Calculated properties

Crystal & Case & Theory & Intrinsic atomic orbital charge on Ni [e] & Mean intrinsic atomic orbital charge per Br ligand [e] & Mean intrinsic atomic orbital charge per water ligand [e] & Intrinsic atomic orbital charge on the most positive H [e] & Spin population on Ni \\
\hline
aqueous [NiBr2(H2O)4] & octahedral, triplet & ωB97M-V/SMD//B3LYP-D4 with no outer waters & 1.29 & -0.79 & 0.07 & 0.431 & 1.75 \\